DFT results

- MgAg2GeTe4 (I-42m), (100) surface, 6.3 Å film: WC (remark: doubtful: it includes the strain energy of another functional's geometry) surface energy per unit area 0.26 J/m²
- Al$_{2}$Ni$_{2}$Y (I4/mmm, No. 139), (100)-oriented surface, thickness t = 8.1 Å: HSE06 (remark: doubtful: it includes the strain energy of another functional's geometry) surface energy per unit area 1.54 J/m²
- VZnInF$_{6}$ (P312, No. 149), (11$\bar{2}$0)-oriented surface, thickness t = 8.0 Å: r²SCAN surface energy per unit area 0.34 J/m²
- ordered PbS$_{0.5}$Se$_{0.5}$ (I4$_{1}$/amd, No. 141), (110)-oriented surface, thickness t = 4.2 Å: r²SCAN surface energy per unit area 0.22 J/m²
- Sc3TaNb2C6 (C2/m), (010) surface, 4.8 Å film: rev-vdW-DF2 (remark: doubtful: it includes the strain energy of another functional's geometry) surface energy per unit area 3.44 J/m²
- AlV$_{2}$N (P6$_{3}$/mmc, No. 194), (11$\bar{2}$0)-oriented surface, thickness t = 5.7 Å: PBEsol surface energy per unit area 2.64 J/m²
- Al$_{3}$Pt$_{2}$Ru$_{2}$Ti (P4mm, No. 99), (110)-oriented surface, thickness t = 10.9 Å: HSE06 (remark: doubtful: it includes the strain energy of another functional's geometry) surface energy per unit area 1.93 J/m²
- MgCoAs (Pnma), (010) surface, 9.8 Å film: PET-OMat-S (machine-learned potential) surface energy per unit area 1.02 J/m²
- InBi$_{3}$S$_{6}$ (P2$_{1}$/m, No. 11), (010)-oriented surface, thickness t = 8.0 Å: PBEsol surface energy per unit area 0.36 J/m²
- PtAg3 (C2/m), (010) surface, 4.2 Å film: PET-MAD-S 1.6 (machine-learned potential) surface energy per unit area 1.35 J/m²
- CaO$_{2}$ (C2/c, No. 15), (010)-oriented surface, thickness t = 5.3 Å: PBEsol surface energy per unit area 1.37 J/m²
- BaCaO2 (Pnma), (010) surface, 3.7 Å film: rigid-ion Morse (force field) surface energy per unit area 0.92 J/m²
- B$_{2}$PSb (R3m, No. 160), (11$\bar{2}$0)-oriented surface, thickness t = 6.9 Å: LAK (remark: doubtful: it includes the strain energy of another functional's geometry) surface energy per unit area 1.04 J/m²
- AuY$_{2}$Si$_{2}$ (P4/mbm, No. 127), (100)-oriented surface, thickness t = 13.6 Å: BLYP (remark: doubtful: it includes the strain energy of another functional's geometry) surface energy per unit area 0.84 J/m²
- CuSr$_{2}$O$_{2}$Br (R$\bar{3}$m, No. 166), (11$\bar{2}$0)-oriented surface, thickness t = 6.0 Å: r²SCAN surface energy per unit area 0.72 J/m²
- Ti2CrCo (P4/mmm), (110) surface, 4.2 Å film: HSE06 (remark: doubtful: it includes the strain energy of another functional's geometry) surface energy per unit area 2.38 J/m²